{"compound": "pyrite-type ruthenia", "method": "r²SCAN", "elongation of the equilibrium shape": 1, "flatness of the equilibrium shape": 1, "mean surface energy of the equilibrium shape [J/m²]": 1.524, "formation energy of a 5 nm particle [eV per atom]": -1.000}
{"compound": "Nb3ZrC4", "space_group": "#166", "method": "r²SCAN", "elongation of the equilibrium shape": 1, "flatness of the equilibrium shape": 1, "share of the equilibrium shape on its main form of face [%]": 100, "mean surface energy of the equilibrium shape [J/m²]": 1.597, "formation energy of a 5 nm particle [eV per atom]": -0.565, "sphericity of the equilibrium shape": 0.81}
{"compound": "zinc metagermanate ilmenite", "method": "r²SCAN", "elongation of the equilibrium shape": 1, "flatness of the equilibrium shape": 1.94, "share of the equilibrium shape on its main form of face [%]": 35, "mean surface energy of the equilibrium shape [J/m²]": 0.986, "formation energy of a 5 nm particle [eV per atom]": -1.672, "sphericity of the equilibrium shape": 0.86}
{"compound": "alpha-Zr5Si4", "method": "r²SCAN", "elongation of the equilibrium shape": 1.03, "flatness of the equilibrium shape": 1, "share of the equilibrium shape on its main form of face [%]": 30, "mean surface energy of the equilibrium shape [J/m²]": 1.953, "formation energy of a 5 nm particle [eV per atom]": -0.673, "sphericity of the equilibrium shape": 0.97}